DFT results

PET-OMAD-S (machine-learned potential) run on RbLi2SbBr6 (R-3) finished: ΔHf = -1.35 eV atom⁻¹
PET-OMAD-S (machine-learned potential) run on Pt2TiYCa (I-4m2) finished: shear modulus (VRH average) = 18.39 GPa, isotropic Young's modulus in the Voigt–Reuss–Hill (VRH) scheme = 51.79 GPa, elastic stiffness c11 = 109.1 GPa, elastic stiffness c12 = 82.89 GPa, elastic stiffness c13 = 85.42 GPa, elastic stiffness c33 = 124.8 GPa
rVV10 run on Mo3VS2Se6 (P3m1) finished: computed bandgap energy = 0.00 eV
LDA run on ZnRuAs (P4/nmm) finished: computed bandgap energy = 0.00 eV